Simulation summary

| crystal | space group | case | method | remark | electron effective mass m* [m_0] |
|---|---|---|---|---|---|
| InSb2Se | #2 | - | r2SCAN meta-GGA | - | 0.47 |
| C2H6Cl5SeTa | #36 | - | r²SCAN+D3(BJ) | doubtful | 4.93 |
| KAuSe | Cmcm | - | r2SCAN meta-GGA | - | 0.41 |
| In2CuLiSe2S2 | #5 | - | r²SCAN+rVV10 | - | 0.16 |
| AlIn3GaN5 | #160 | - | GGA-PBEsol | doubtful: the gap is so narrow that the bands may be inverted | 0.05 |
| C18H16N2O4 | #2 | - | rVV10 | doubtful | 2.89 |
| Cs6OSe2 | #164 | pressurized to 1 GPa | mBEEF | - | 0.48 |
| CdNaPS4 | #82 | - | HSE06 hybrid DFT | - | 0.40 |
| orthorhombic GeS | Pnma | +5.4% shear strain between [100] and [010] | rev-vdW-DF2 | - | 0.26 |
| RhBaO6I | #149 | pressurized to 5 GPa | r2SCAN meta-GGA | doubtful: two programs disagree under PBEsol | 1.21 |
| Ta2Pb2BaO8 | #160 | - | OFR2 | - | 0.99 |
| ZnHgCd4Se6 | #156 | - | GGA-PBEsol | doubtful: the gap is so narrow that the bands may be inverted | 0.04 |